DFT results

At the DFT (PBEsol) level, the open step along [11-2] on the (111) surface of NiSi2 (fluorite structure, unreconstructed, terrace ending in a whole Si-Ni-Si layer, one layer high, from the vicinal (021) surface with terraces 3.8 Å wide, lowest-energy edge termination in PBEsol at midway chemical potentials, whose least coordinated atom is Si with 6 neighbours, with 1 more Si atom per period than the crystal and its terraces would have) (remark: the same calculation in r2SCAN+rVV10 missed its lab check) shows an E_step per period (μ halfway between the pure-element limits) of 1157 meV, a step line energy at the midpoint of the chemical potential range bounded by the pure elements of 175.2 meV/Å, a step energy per repeat unit under Ni-rich conditions (Δμ_Ni = 0 relative to elemental Ni) of 1495 meV and a step energy per repeat unit under Si-rich conditions (Δμ_Si = 0 relative to elemental Si) of 819 meV.
According to r2SCAN+rVV10 on rescaled PBEsol geometries, the open [11-2] step on the (111) surface of cubic Al in Fm-3m (unreconstructed, one layer high, from the vicinal (465) surface with terraces 14.2 Å wide) (remark: this method missed its lab check) has a formation energy per step-edge period of 491 meV and a ledge energy per unit length of 100.7 meV/Å.
At the r2SCAN+rVV10 on rescaled PBEsol geometries level, the type A step (close-packed edge, {100}-type riser) between (111) terraces of CoSi2 (fluorite structure, unreconstructed, terrace ending in a whole Si-Co-Si layer, one layer high, from the vicinal (112) surface with terraces 8.7 Å wide, second lowest-energy edge termination in PBEsol at midway chemical potentials, whose least coordinated atom is Si with 5 neighbours, stoichiometric) (remark: this method missed its lab check) shows a formation energy per step-edge period of 1217 meV and a ledge energy per unit length of 324.3 meV/Å.
According to RPBE on rescaled PBEsol geometries, the step along [1-10] on the (110) surface of NiAl in Pm-3m (unreconstructed, one layer high, from the vicinal (2 2 -1) surface with terraces 5.7 Å wide, lowest-energy edge termination in PBEsol at midway chemical potentials, whose least coordinated atom is Al with 7 neighbours, with 0.5 more Al atoms per period than the crystal and its terraces would have) (remark: the same calculation in r2SCAN+rVV10 missed its lab check) has an E_step per period (μ halfway between the pure-element limits) of 501 meV, a step line energy at the midpoint of the chemical potential range bounded by the pure elements of 121.6 meV/Å, a step energy per repeat unit under Ni-rich conditions (Δμ_Ni = 0 relative to elemental Ni) of 823 meV and a step energy per repeat unit under Al-rich conditions (Δμ_Al = 0 relative to elemental Al) of 179 meV.